Calculated properties

| Crystal | Space group | Case | Theory | Remark | Surface energy σ [J/m^2] |
|---|---|---|---|---|---|
| (100) orthorhombic AsHLi2Sr surface | Cmcm, #63 | 6.3 Å thick film | SG4 | - | 0.75 |
| Sc5RhGa4 | P4/mmm | (110) surface, 9.3 Å film | hybrid DFT (HSE06) | doubtful: it includes the strain energy of another functional's geometry | 1.32 |